Calculated properties

Within mTASK, NbTlNa2O4 [I-42m, No. 121] is found to have a m_e* of 0.76 mₑ.

Mg2Al2Se5 [P-3m1] (at 1 GPa) was studied in GLLB-SC, where its m_e* equals 0.22 mₑ.

Within r2SCAN+rVV10, Ge3Cl2Br4 [P-3m1, No. 164] (+2.4% biaxial strain in the (0001) plane) is found to have a m_e* of 0.47 mₑ.

Within DFT-PBEsol, Sc2BiLaO6 [Pmn21, No. 31] (remark: doubtful) is found to have a m_e* of 1.06 mₑ.

Ge2In2S5 [P-3m1, No. 164] was studied in OFR2, where its m_e* equals 0.31 mₑ.

Within DFT-HSE06, wurtzite zinc monoxide is found to have a m_e* of 0.24 mₑ. Experimentally, it has an electron mass of 0.27 m_e (hexagonal, 300 K).

GaBiTa2O8 [Cm] (on the lattice of InGaTa2O8) was studied in DFT-r2SCAN (remark: doubtful), where its m_e* equals 2.73 mₑ.

wolframite indium orthoniobate (+1% biaxial strain in the (001) plane) was studied in MGGAC (remark: doubtful), where its m_e* equals 1.89 mₑ.

Al7PAs6 [R3m, No. 160] was studied in DFT-r2SCAN, where its m_e* equals 0.32 mₑ.

Within DFT-HSE06, a sheet of WMoO6 (+1.6% biaxial strain in its plane) is found to have a m_e* of 0.66 mₑ.

C6H4F4Br2Bi2 [P-1, No. 2] was studied in HSE06+D3 (remark: doubtful), where its m_e* equals 1.91 mₑ.

Within DFT-r2SCAN, Sc2Sb4O8BrCl [I4/mmm] is found to have a m_e* of 0.27 mₑ.

Ga2Se2Te [I41md, No. 109] (+0.75% biaxial strain in the (001) plane) was studied in DFT-r2SCAN, where its m_e* equals 0.42 mₑ.

C6H12N3OP [R3m, No. 160] (at 2 GPa) was studied in rVV10, where its m_e* equals 0.98 mₑ.

Within LAK, LuLa3Mg2O8 [Amm2, No. 38] is found to have a m_e* of 0.56 mₑ.

Within DFT-HSE06, double perovskite La2MgGeO6 (-1% biaxial strain in the (0001) plane) is found to have a m_e* of 1.09 mₑ.

C8H7BrO2 [P-1, No. 2] (-1% biaxial strain in the (001) plane) was studied in rVV10 (remark: doubtful), where its m_e* equals 6.01 mₑ.

caesium cyanide (CsCN) [R3m, No. 160] was studied in BEEF-vdW, where its m_e* equals 0.80 mₑ.

Within DFT (LDA), HgF2 [Pnma] is found to have a m_e* of 0.22 mₑ.

divanadium pentoxide (V2O5) [P-1, No. 2] was studied in rev-vdW-DF2 (remark: doubtful), where its m_e* equals 2.60 mₑ.

Within DFT-r2SCAN, Sn3Ba8GeP8 [P1, No. 1] (-0.8% biaxial strain in the (001) plane) is found to have a m_e* of 0.57 mₑ.

InSeS [C2/m, No. 12] was studied in r2SCAN+D3(BJ) (remark: doubtful), where its m_e* equals 0.37 mₑ.

Within r2SCAN+D3(BJ), CdN3 [P21/c, No. 14] (remark: doubtful) is found to have a m_e* of 0.49 mₑ.

Within TASK, Mg3Hg3Se2Te4 [P3m1] is found to have a m_e* of 0.13 mₑ.

Within mBJ, carbon (C) [C2/m, No. 12] (-0.5% uniaxial strain along [100]) is found to have a m_e* of 0.45 mₑ. Experimentally, unstrained C (diamond, Fd-3m) has an electron mass of 0.386 m_e (single crystal, conductivity, time-resolved cyclotron resonance).

Within DFT-PBEsol, CdMg2S2Te [Cmc21, No. 36] (+4.5% biaxial strain in the (001) plane, other dimensions held) is found to have a m_e* of 0.18 mₑ.

anatase-type SnO2 [I41/amd] (on the lattice of ZrO2) was studied in optB88-vdW, where its m_e* equals 0.16 mₑ. When unstrained SnO2 (P42/mnm) is measured, the electron mass is 0.3 m_e (density-of-states).

Within DFT-PBEsol, LiSe [Cmce, No. 64] (remark: doubtful: it relaxed to a cell whose proportions differ from the given one's by over 8%) is found to have a m_e* of 0.45 mₑ.

Within DFT-PBEsol, HfBi2CaO6 [R3, No. 146] is found to have a m_e* of 1.00 mₑ.

Within MGGAC, Na2SiN2 [C2/m, No. 12] is found to have a m_e* of 0.31 mₑ.

SnCs2Cl2At2 [I4/mmm, No. 139] (at 2 GPa) was studied in DFT-PBEsol, where its m_e* equals 0.20 mₑ.

Within DFT (LDA), C23H12F3NO6Se4 [P-1, No. 2] (on the lattice of C23H12F3NO6S4) (remark: doubtful) is found to have a m_e* of 5.39 mₑ.